Ga₃AlN₄ (Pm, no. 6), under 5 GPa pressure by DFT (PBEsol) -> electron band mass 0.22 m_0
Ba₂LaNbO₆ (C2/m, no. 12), biaxially strained by -1.2% in the (001) plane by DFT (PBE) -> electron band mass 0.80 m_0
Hf₃GeO₈ (Cmmm, no. 65), under 3 GPa pressure by r2SCAN meta-GGA -> electron band mass 0.76 m_0
H₂SO₄ (P2₁2₁2₁, no. 19) by r2SCAN+rVV10 -> electron band mass 0.54 m_0
tetragonal CaTiO₃, uniaxial [110] strain of -2% by r2SCAN meta-GGA (remark: doubtful) -> electron band mass 0.89 m_0
BiSbTe₃, atomically thin sheet, ε_biax = +1.5% in plane by PBE+D3 -> electron band mass 0.09 m_0
InAlN₂ (Cm, no. 8), uniaxial [010] strain of +2.4% by PBE+D3 -> electron band mass 0.18 m_0
LiSbF₄ (R3̄m, no. 166) by DFT (PBE) (remark: doubtful) -> electron band mass 1.40 m_0